| Formula | Space group | Theory | Result |
|---|---|---|---|
| I8 Na2 Pb3 | C2/m, No. 12 | r2SCAN+rVV10 | Pb 6s orbital occupancy per atom 2.0; band center ε_6s − E_VBM of occupied Pb states -6.75 eV; Pb 6p orbital occupancy per atom 1.6; I 5p orbital occupancy per atom 5.4; band center ε_5p − E_VBM of occupied I states -1.33 eV |
| BaIn8 | I4/mmm | DFT (r2SCAN) | Ba 5p orbital occupancy per atom 5.9; Ba 5p-band center vs. EF (occupied states) -13.98 eV; In 5s orbital occupancy per atom 1.3; In 5s-band center vs. EF (occupied states) -4.70 eV; In 5p orbital occupancy per atom 1.8; In 5p-band center vs. EF (occupied states) -3.20 eV |